Calculated properties

compound & space group & case & functional & summed spin population Σρ(Al) [electrons] & summed spin population Σρ(La) [electrons] & summed spin population Σρ(O) [electrons] & summed spin population Σρ(Zr) [electrons] \\
\hline
α-Al2O3 & R-3c & La on Al's site next to Zr on Al's site, charge 0, spin 1/2, about C3 symmetry & DD-PBE0 on HSE06 geometries & 0.02 & 0.08 & 0.27 & 0.63 \\